PET-OMat-S (machine-learned potential) run on monoclinic MgSc5Se6 (space group No. 12) finished: cell volume per atom = 20.7 Å3/atom
r²SCANh run on InAl3As4 (space group P1) finished: theoretical VBM–CBM gap = 2.14 eV
DFT (LDA) run on L12 TaCo3 (space group No. 221) finished: density of states N(E) averaged over approximately E_F ± 0.4 eV = 1.121 states/eV per atom
SevenNet-0+D3(BJ) (machine-learned potential) run on benitoite-type BaSi4O9, germanium substituting for silicon (6-fold site), on 1 of 8 sublattice sites finished: substitutional energy = 2.93 eV